Co7Ge4 in #187, +1.5% biaxial strain in the (0001) plane, other dimensions held | DFT (LDA) | average nearest-neighbor distance: 2.322 angstrom | shortest Co–neighbor distance in the first coordination shell: 2.275 angstrom | longest Co bond length in the first coordination shell: 2.611 angstrom
SnCuAg2 in #25, +2% biaxial strain in the (001) plane, other dimensions held | DFT-PBE | average nearest-neighbor distance: 2.898 angstrom | shortest Cu–neighbor distance in the first coordination shell: 2.910 angstrom | longest Cu bond length in the first coordination shell: 3.091 angstrom
NiMoTi2Si4 in #6, +2.25% shear strain between [010] and [001] | DFT-PBEsol | average nearest-neighbor distance: 2.360 angstrom | shortest Ti–neighbor distance in the first coordination shell: 2.479 angstrom | longest Ti bond length in the first coordination shell: 2.795 angstrom
In2YAlN4 in P3m1, +2.25% biaxial strain in the (0001) plane, other dimensions held | DFT-PBE | average nearest-neighbor distance: 2.113 angstrom | shortest In–neighbor distance in the first coordination shell: 2.197 angstrom | longest In bond length in the first coordination shell: 2.239 angstrom
TiS2, 2D sheet | DFT-PBEsol | average nearest-neighbor distance: 2.405 angstrom | out-of-plane distance between the outermost atoms: 2.853 angstrom | a: 3.354 angstrom | average S-site bond length (3 nearest neighbors): 2.405 angstrom
ReMo3S8 in #44, +2.4% uniaxial strain along [100], other dimensions held | PBE+D3(BJ) | average nearest-neighbor distance: 2.393 angstrom | shortest Mo–neighbor distance in the first coordination shell: 2.398 angstrom | longest Mo bond length in the first coordination shell: 2.430 angstrom
GaAlP2 in R3m, -4.5% biaxial strain in the (0001) plane, other dimensions held | DFT-PBE | average nearest-neighbor distance: 2.260 angstrom | shortest P–neighbor distance in the first coordination shell: 2.194 angstrom | longest P bond length in the first coordination shell: 2.326 angstrom
Ta2NbHf2C5 in #44, +1.5% shear strain between [100] and [001] | DFT-PBE | average nearest-neighbor distance: 2.238 angstrom | shortest C–neighbor distance in the first coordination shell: 2.218 angstrom | longest C bond length in the first coordination shell: 2.347 angstrom
NbAlCSi in #160, on the lattice of VNbCSi | DFT-PBE | average nearest-neighbor distance: 2.239 angstrom | average Al-site bond length (3 nearest neighbors): 2.028 angstrom
SnCdO2, 2D sheet, on the lattice of PbSnO2 | DFT-PBE | average nearest-neighbor distance: 2.140 angstrom | out-of-plane distance between the outermost atoms: 2.001 angstrom | average Cd-site bond length (4 nearest neighbors): 2.259 angstrom
BiFe2AlO6 in R3, -4.5% biaxial strain in the (0001) plane, other dimensions held | DFT-PBE | average nearest-neighbor distance: 1.928 angstrom | shortest Al–neighbor distance in the first coordination shell: 1.894 angstrom | longest Al bond length in the first coordination shell: 1.918 angstrom
K2ReCl3Br3 in R3m, +1.5% shear strain between [0001] and [1-100] | DFT-PBE | average nearest-neighbor distance: 2.697 angstrom | shortest Re–neighbor distance in the first coordination shell: 2.372 angstrom | longest Re bond length in the first coordination shell: 2.531 angstrom